Formula  Symmetry  Case  Theory  Remark  Defect formation enthalpy ΔH_f [eV]
ordered GaP0.2As0.4Sb0.4  P1  neutral Va_As (site 1 of 2), vs. pure elements, 30 atoms/cell  GGA-PBEsol  doubtful  2.91
Au3Ag7In2  P3m1  neutral Va_In (next to 6 Ag and 6 In), vs. pure elements, 48 atoms/cell  GGA-PBEsol  doubtful  -0.09
CaRuO4  I41  neutral O_i, vs. pure elements, 24 atoms/cell  HSE  doubtful  1.17
CdGa4O7  C2/c  neutral O_i, vs. pure elements, 24 atoms/cell  r2SCAN+D3(BJ)-ATM  -  1.65
HfFeB4  Cmmm  neutral Fe_B (site 1 of 3), vs. pure elements, 24 atoms/cell  GGA-PBEsol  -  3.13
Y8BiTe4Se3  R-3m  neutral Se interstitial, 32-atom cell, from the pure elements  GGA-PBEsol  -  1.10
Rh7Ni  Fm-3m  neutral Va_Rh (next to 2 Ni and 10 Rh), nickel-rich, 32 atoms/cell  r²SCAN  -  1.94
HfTi6SiC4  P-6m2  neutral Va_Ti (site 3 of 3), vs. pure elements, 48 atoms/cell  PET-MAD-S 1.6 (machine-learned potential)  -  7.14
Ta2Pd9Au  P4/mmm  neutral Va_Ta, vs. pure elements, 24 atoms/cell  r²SCAN  doubtful  3.15
Nb6PtGe  Pm-3  neutral Nb-on-Pt antisite, 32-atom cell, from the pure elements  r²SCAN  -  1.18
HfSbSe4  C2/m  neutral Va_Hf, vs. pure elements, 36 atoms/cell  HSE06+D3(BJ)  doubtful: it includes the strain energy of another functional's geometry  8.18
ordered Sc0.25Al0.75N  Amm2  neutral Va_Al (site 1 of 2), vs. pure elements, 64 atoms/cell  GGA-PBEsol  -  9.22